First-principles data

At the DFT-r2SCAN level, a complex of Al substituting for Ga and a Ga vacancy in alpha-gallium nitride (q = -2, point group C1) shows a length of the shortest Al–N bond at the defect center of 1.802 Å and a total spin moment m_spin of 1 Bohr magnetons.